Computed values

Compound; Case; Method; Hirshfeld charge on the In atom [e]; Hirshfeld spin population on the In atom
gaseous In(OH)(Me-amd)2⁻; doublet, rearranged, anion of: bis(N,N'-dimethylacetamidinato)(hydroxo)indium; ωB97X-D3(BJ); 0.38; 0.70